Simulation summary

Formula; Symmetry; Method; Net moment [μB/atom]
CuCd2GaTe4; I-42m; r2SCAN+rVV10; 0.00